First-principles data

Q: What does r2SCAN+rVV10 give for the reaction H(surface) + 1/2 I2(g) → I(surface) + 1/2 H2(g) on Si$_{0.5}$Ge$_{0.5}$(100)-(2×1) with one H per dimer atom, after I substitution of 3.3 H per nm² (1.23 nm² surface cell) (remark: this method missed its lab check on metals; one random arrangement of the alloy)?
A: The mean reaction energy (from zero up to this coverage) is -1.04 eV.

Q: What does rev-vdW-DF2//r2SCAN+rVV10 give for the reaction H(surface) + 1/2 I2(g) → I(surface) + 1/2 H2(g) on Si(111) with one H on every top Si atom after H→I exchange of 2.6 per nm² (1.15 nm² surface cell) (remark: r2SCAN+rVV10 missed its lab check on metals)?
A: The mean reaction energy (from zero up to this coverage) is -1.01 eV.

Q: What does HSE06//r2SCAN+rVV10 give for the reaction HCl(g) → HCl(surface, split or whole) on 4H-SiC(0001), with one H on each top Si atom, after adsorbing 6.1 HCl per nm² (0.98 nm² cell) (remark: r2SCAN+rVV10 missed its lab check on metals; a rebuilt layer, which a real surface needn't reach; on the hexagonally stacked one of this polytype's two terraces)?
A: The mean reaction energy (from zero up to this coverage) is -0.25 eV and the mean reaction energy (from 4.1 per nm² up to this coverage) is 0.02 eV.

Q: What does RPBE//r2SCAN+rVV10 give for the reaction 1/2 I2(g) → I(surface) on iridium (111) surface, bare before adsorption, with 5.2 × 10¹⁴ I atoms/cm² adsorbed (0.76 nm² surface cell) (remark: r2SCAN+rVV10 missed its lab check)?
A: The mean reaction energy (from zero up to this coverage) is -1.15 eV and the mean reaction energy (from 3.9 per nm² up to this coverage) is -0.99 eV.

Task: estimate the RPBE//r2SCAN+rVV10 result for the reaction HBr(g) → HBr(surface, split or whole) on initially bare a-HfO$_2$ with 7.5 HBr adsorbed per nm² (1.20 nm² surface cell) (remark: not checked against measurements; a rebuilt layer, which a real surface needn't reach; one patch of a glass that a learned potential made).
Answer: mean reaction energy (from zero up to this coverage) -0.65 eV and mean reaction energy (from 5.0 per nm² up to this coverage) -0.30 eV

Task: estimate the r2SCAN+rVV10 result for the reaction HF(g) → HF(surface, split or whole) on initially clean bixbyite In$_2$O$_3$(111) after adsorption of 0.6 HF/nm² (1.78 nm² surface cell) (remark: not checked against measurements).
Answer: mean reaction energy (from zero up to this coverage) -2.17 eV

Task: estimate the rev-vdW-DF2//r2SCAN+rVV10 result for the reaction H(g) → H(surface) on aluminum (110) surface, bare before adsorption, with 6.7 × 10¹⁴ H atoms/cm² adsorbed (0.90 nm² surface cell) (remark: r2SCAN+rVV10 missed its lab check; a rebuilt layer, which a real surface needn't reach).
Answer: mean reaction energy (from zero up to this coverage) -2.43 eV

Task: estimate the rev-vdW-DF2//r2SCAN+rVV10 result for the reaction O(surface) + F2(g) → 2 F(surface) + 1/2 O2(g) on fluorinated α-Al2O3(0001), with 15.3 bridging F per nm², after replacing 2.2 O per nm² by 2 F each (1.37 nm² cell) (remark: not checked against measurements; a rebuilt layer, which a real surface needn't reach).
Answer: mean reaction energy (from zero up to this coverage) -3.54 eV

Task: estimate the rev-vdW-DF2//r2SCAN+rVV10 result for the reaction HF(g) → F(surface) + 1/2 H2(g) on F adsorbed on clean InP(110), coverage 5.4 nm⁻² (1.47 nm² surface cell) (remark: r2SCAN+rVV10 missed its lab check on metals; a rebuilt layer, which a real surface needn't reach).
Answer: mean reaction energy (from zero up to this coverage) -0.58 eV

Q: What does rev-vdW-DF2//r2SCAN+rVV10 give for the reaction 1/2 Br2(g) → Br(surface) on initially clean Ge(100)-p(2×2) with buckled dimers after adsorption of 9.4 Br atoms per nm² (1.28 nm² surface cell) (remark: r2SCAN+rVV10 missed its lab check on metals; a rebuilt layer, which a real surface needn't reach)?
A: The mean reaction energy (from zero up to this coverage) is -1.40 eV and the mean reaction energy (from 7.8 per nm² up to this coverage) is -0.96 eV.

Task: estimate the r2SCAN+rVV10 result for the reaction O(surface) + F2(g) → 2 F(surface) + 1/2 O2(g) on bare anatase TiO$_2$(101) after fluorine-for-oxygen substitution (7.8 O nm⁻² replaced, F:O exchange ratio 2:1) (1.16 nm² surface cell) (remark: not checked against measurements; a rebuilt layer, which a real surface needn't reach).
Answer: mean reaction energy (from zero up to this coverage) -4.44 eV

Task: estimate the r2SCAN+rVV10 result for the reaction HF(g) → HF(surface, split or whole) on hydroxylated MgO(111), with 13.1 bridging OH per nm², after adsorbing 4.4 HF per nm² (0.92 nm² cell) (remark: not checked against measurements; a rebuilt layer, which a real surface needn't reach).
Answer: mean reaction energy (from zero up to this coverage) -1.56 eV and mean reaction energy (from 2.2 per nm² up to this coverage) -1.58 eV

Task: estimate the RPA@PBEsol//r2SCAN+rVV10 result for the reaction HF(g) → HF(surface, split or whole) on β-Si3N4(0001) with 6.0 F and 6.0 NH per nm², after adsorbing 0.7 HF per nm² (1.50 nm² cell) (remark: not checked against measurements).
Answer: mean reaction energy (from zero up to this coverage) -0.24 eV

Q: What does HSE06//r2SCAN+rVV10 give for the reaction HF(g) → HF(surface, split or whole) on HF/hydroxylated m-ZrO$_2$($\bar{1}$11), θ(HF) = 0.8 nm⁻², bridging OH before adsorption 4.5 nm⁻² (1.33 nm² surface cell) (remark: not checked against measurements; a rebuilt layer, which a real surface needn't reach)?
A: The mean reaction energy (from zero up to this coverage) is -1.67 eV.

Q: What does rev-vdW-DF2//r2SCAN+rVV10 give for the reaction HF(g) → HF(surface, split or whole) on HF-adsorbed fluorinated w-ZnO(10$\bar{1}$0) (rearranged, with surface F, 4.5 HF/nm²) (1.34 nm² surface cell) (remark: not checked against measurements; a rebuilt layer, which a real surface needn't reach)?
A: The mean reaction energy (from zero up to this coverage) is -0.95 eV and the mean reaction energy (from 3.0 per nm² up to this coverage) is -0.85 eV.

Task: estimate the r2SCAN+rVV10 result for the reaction N(g) → N(surface) on copper (100) surface, bare before adsorption, with 1.0 × 10¹⁴ N atoms/cm² adsorbed (1.01 nm² surface cell) (remark: this method missed its lab check).
Answer: mean reaction energy (from zero up to this coverage) -4.62 eV